Simulation summary

AlAs in F-43m, As PKA, T = 0 K, 144 atoms, CN = 4 (Al), initial velocity along [0.32 -0.48 1], 26° off the PKA→bonded neighbor vector, impact parameter b = 1.1 Å to Al 2.2 Å ahead; r²SCAN molecular dynamics; maximum displacement of the primary knock-on atom after a recoil of 18.8 eV 4.10 angstrom; maximum displacement of the primary knock-on atom after a recoil of 20.6 eV 4.47 angstrom
amorphous In-Ga-Zn oxide (In:Ga:Zn = 10:1:1), In atom (bonded to 6 O at 2.04 to 2.43 Å), defect-free, quenched sample 6; LAK on r²SCAN geometries (remark: such values missed their lab check, which had only other elements; a learned potential made the glass); ¹¹⁵In NQCC (C_Q) -268 MHz
β-Ga2O3 in C2/m, selenium atom occupying an oxygen lattice site (Se(O)), threefold-coordinated O site with two octahedral Ga neighbors, charge state +2, Se relaxed off-site, no free-carrier scattering, 1×10²⁰ defects/cm³; PBEsol (partly with r²SCAN force constants) + T-matrix and Boltzmann transport (remark: the same calculation in r2SCAN missed its lab check on dopants that give free carriers; the defect's scattering is probably a little low); mean defect-induced phonon scattering rate at 1.5 THz 31 ns⁻¹; mean defect-induced phonon scattering rate at 2 THz 110 ns⁻¹; mean defect-induced phonon scattering rate at 3 THz 120 ns⁻¹; mean defect-induced phonon scattering rate at 4 THz 130 ns⁻¹; mean defect-induced phonon scattering rate at 6 THz 140 ns⁻¹
isolated Na atom on F–Si(111) with one F bonded to every outermost Si atom; transition-state theory on r²SCAN+rVV10 (remark: this method missed its lab check on barriers; may depend on the cell and k-mesh; an idealized termination); single-path hopping rate in the most favorable direction at 25 °C 1.6e+09 s⁻¹; single-path hopping rate in the most favorable direction at 100 °C 7.4e+09 s⁻¹; single-path hopping rate in the most favorable direction at 250 °C 4.3e+10 s⁻¹; single-path hopping rate in the most favorable direction at 400 °C 1.2e+11 s⁻¹
2H-MoSe2, platinum atom occupying a molybdenum lattice site (Pt(Mo)); HSE06; nearest-neighbor Pt-Se distance (charge state -2) 2.41 angstrom; platinum displacement from the lattice site in the -2 charge state 0.70 angstrom
a-GaZnO (Ga:Zn = 1:5), Zn atom (bonded to 4 O; 2.56 Å from the defect) at interstitial H (charge -1; as a hydroxyl; nearest metals Zn at 2.4 Å, Zn at 2.6 Å, Zn at 2.7 Å, Zn at 2.7 Å and Zn at 2.7 Å); r2SCAN (remark: such values missed their lab check; a learned potential made the glass; metals trap two of the electrons, and in HSE06 such forms are almost never as stable as charge +1; includes a lasting rearrangement of the glass); C_Q(⁶⁷Zn) 21.9 MHz; asymmetry parameter η of the electric field gradient tensor 0.79
argutite (GeO2), aluminum-gallium pair (Al(Ge)–Ga(Ge)), charge 0, spin 1, about Cs symmetry, nucleus: O with 2 Ge at 1.86 to 1.88 Å and 1 Al at 1.87 Å, 2.62 Å from the atom with the most spin, mean of 2 alike; HSE06; Fermi contact hyperfine coupling a_iso of ¹⁷O -2.02 MHz; A_dip(¹⁷O) (A∥ = A_iso + 2A_dip) -2.69 MHz; e²qQ/h for ¹⁷O 6.29 MHz; ηQ 0.74; Voronoi spin population of the atom 0.028 electrons; s-projected spin magnetization within the atom's PAW sphere 0.001 electrons
rock salt Zn0.67Mg0.33O with Sn on 4.17% of the cation sites and compensating vacancies on 4.17% of the cation sites, stress-free, one quasi-random Zn28Mg16Sn2O48 cell; r²SCAN+rVV10 (remark: not checked against measurements); lattice parameter a 4.249 angstrom
(101)-oriented alpha-cristobalite SiO2 with a silanol number of 4.9 OH/nm2 (all single silanols), reaction O-H* + SiCl4 + NMe3 → O-SiCl3* + NMe3·HCl (first ligand exchange), simulation cell of area 1.63 nm²; HSE06-D3(BJ)//r²SCAN+rVV10 with a CCSD(T) cluster correction (remark: r2SCAN+rVV10 missed its lab check on barriers; a lower path may exist); activation energy from the adsorbed state 0.81 eV; relative energy of the TS (separated reactants = 0) -0.58 eV; back-reaction barrier from the surface-bound products 2.15 eV; overall Ea (max. rise from any state to a later state, incl. desorption) 1.51 eV
F-terminated m-HfO2(-111) (18.3 F nm⁻²), F atom (bonded to Hf of the surface) of reacted SF4 (split into F3S (with no bond to the surface) and F (on Hf)), θ = 0.76 nm⁻²; PBEsol ΔSCF on r²SCAN+rVV10 geometries (remark: not checked against measurements; the surface is metastable, as it has a lower form; other products may be lower); F 1s BE shift from the 4-atom average of F bonded to S in gas-phase SF4 -2.45 eV
β-Si3N4(0001) with 6.0 NH2 and 6.0 NH per nm², band of the antisymmetric N-C stretch of CH3 bonded to N (one mode per cell) at the reacting site after the step N-Hf(NH2)(NMe2)2* + NH3 → N-Hf(NH2)2(NMe2)* + HNMe2 (earlier: Hf(NMe2)4 binds at N-H and loses NMe2 as HNMe2, then NH3 replaces the grafted group's NMe2 with NH2, releasing HNMe2), 1.5 nm² cell; PBEsol (remark: not checked against measurements; another conformer than in r2SCAN+rVV10; the product may have lower forms; rough, from few k-points); sum of the two in-plane components of the infrared intensity per cell 50 km/mol
one Zn adatom on free-standing graphene with a V2(H)4 divacancy, i.e. one H bonded to each of the 4 rim atoms, transition state for permeation through the layer; r²SCAN+rVV10; r_min(Zn–H) 1.86 angstrom
SiH3N(CH3)2* → N(CH3)2* + SiH3* on tetragonal MoSi2(112) (Si-terminated) with 8.1 Cl/nm² preadsorbed, A = 1.24 nm²; harmonic transition-state theory on optB88-vdW//rev-vdW-DF2 (remark: the same calculation in rev-vdW-DF2 missed its lab check on clean surfaces' barriers; the layer has a lower arrangement that the search missed; the surface itself rearranges; the layer rearranges into a higher form than its reference, and a lower one may exist; may include a further rebuilding of the surface; may be too fast, as any rise to the separated fragments isn't counted); log10 γ (reaction probability per gas-phase collision with the surface, no blocking by the layer, 300 °C) -30.7
gaseous Ti(N(CH3)2)2(HCOO)Cl; ωB97X-D3(BJ); permanent dipole moment 3.70 D
single H atom inserted into amorphous Ti47N33O20, in one cell, at the highest saddle of the easiest endless path, with nearby atoms Ti 1.92, Ti 2.11, O 2.17, Ti 2.27, Ti 2.45 Å away; r2SCAN (remark: a learned potential made the glass); H imaginary frequency, lowest of 3 modes, frozen-host approximation 324 cm^-1; intermediate of the three vibrational eigenfrequencies of the H atom in a static host 1061 cm^-1; vibration frequency of the stiffest of the three hydrogen modes in a static host 1291 cm^-1
HfO4Zr in P2_1, cerium atom occupying a hafnium lattice site (Ce(Hf)), ordered alloy; HSE06 (remark: this charge state isn't settled); nearest-neighbor Ce-O distance (charge state -3) 2.24 angstrom; cerium displacement from the lattice site in the -3 charge state 0.25 angstrom
Mo(C6H6)2 adsorbed on the clean Co(0001) surface, molecular adsorption, coverage 1.19 nm⁻²; r²SCAN+rVV10 (remark: partly dissociated, with a bond stretched by over 18%); largest Mo-C bond length change upon adsorption 2.257 angstrom; largest Δd(C-C) on adsorption 0.088 angstrom; largest C-H bond length change upon adsorption 0.027 angstrom
2H-MoTe2 (P63/mmc) with Ta on 4.17% of the Mo sites (5.4×10²⁰ cm⁻³), bulk layered crystal, periodic array of neutral dopants, at the undoped r2SCAN+rVV10 lattice, no spin-orbit coupling; TASK on r²SCAN+rVV10 geometries (remark: not checked against measurements; the mass is rough, as the band is strongly mixed); band velocity at the Fermi surface normalized to the undoped band's (corrected for the dopant array's band folding) 0.87
surface reaction cyclo[CCHCH2CHCCHCH2CH](ads) → cyclo[CCCH2CHCCHCH2CH](ads) + H(ads) on Pt(111); rev-vdW-DF2 (remark: this method missed its lab check); activation energy from the adsorbed reactant 1.02 eV
biaxially strained (−3.0%) clean Ge(001)-(2×1), neutral Sb atom on Ge's site, surface supercell of 1.20 nm²; r²SCAN+rVV10 (remark: this method missed its lab check; the reference has a trapped carrier, so it depends on that one's depth); second-layer (first subsurface layer) segregation energy, referenced to the ninth layer, negative if favourable -0.86 eV; segregation energy from the ninth to the third atomic layer (between the dimer rows), negative if favourable -0.50 eV; segregation energy from layer 9 to layer 3 (beneath a dimer row), negative if favorable -0.52 eV; segregation energy from layer 9 to layer 4 (between dimer rows), negative if favorable -0.43 eV; segregation energy from the ninth to the fourth atomic layer (under a dimer row), negative if favourable -0.35 eV; E_seg, 9th → 6th layer (negative if favorable) -0.22 eV
CNTi2 in I4_1/amd, B(i) diffusion; PBEsol on rescaled r²SCAN geometries (remark: not checked against measurements); classical energy barrier to three-dimensional migration (no ZPE) 1.40 eV; energy barrier to diffusion in 3D with zero-point vibrational energy from r2SCAN 1.38 eV
Ge(001)-2x1:Cl, reaction Ge2H6(g) + Cl* → GeH3* + GeH3Cl(g) (exchange with a surface group; the two bonds swap partners) at a surface Ge atom, surface supercell of 2.56 nm²; HSE06-D3(BJ)//r²SCAN+rVV10 (remark: not checked against measurements); pre-reaction adsorption energy, negative when bound -0.32 eV; overall reaction energy, from separated reactants to separated products -0.44 eV; reaction energy from separated reactants to adsorbed products, before desorption -0.68 eV; desorption energy of the gaseous product 0.24 eV
gas-phase ion-pair formation e⁻ + MnCp(CO)2(N2) → MnCp(CO)2⁻ + N2⁺ + e⁻; ωB97M-V//ωB97X-D3(BJ) (remark: not checked against measurements; the double hybrid and the other functionals disagree); thermochemical onset at 0 K 15.54 eV
gas-phase protonolysis TS for SiF4 + PH3 → PH2SiF3 + HF, singlet-state reaction; ωB97X-D3(BJ); magnitude of ν_imag 1210 cm^-1; q_Hirshfeld (first reactant fragment) -0.33 e